Computed values

crystal	space group	system	method	result
InCdAsS	R3m	-0.75% strain applied along the [0001] axis	B3PW91	calculated minimum vertical band gap 1.107 eV
Al₄InP₄As	R3m	-	optB86b-vdW	calculated minimum vertical band gap 1.961 eV
InScSe₂	P6₃/mmc	(0001) in-plane biaxial strain of +2%	HSE06	calculated minimum vertical band gap 1.601 eV; E_strained − E_unstrained 5.434 meV/atom; average in-plane normal stress (+ tensile, − compressive) 1.659 GPa
CsYO₂	P6₃/mmc	-	HSE06	calculated minimum vertical band gap 2.749 eV
Ge₅SSe₂Te₂	R3m	-	B3PW91	calculated minimum vertical band gap 1.366 eV
Zr3GeO8	I-42m	+1.5% shear strain between [001] and [110]	PBEsol	calculated minimum vertical band gap 4.202 eV
SnSi3	P3m1	at 2 GPa	TASK	calculated minimum vertical band gap 0.850 eV
Hg₂STe	P4̄m2	biaxially strained by +3% in the (001) plane, cell otherwise fixed	SOGGA11-X	calculated minimum vertical band gap 1.272 eV; E_strained − E_unstrained 16.57 meV/atom; average in-plane normal stress (+ tensile, − compressive) 2.830 GPa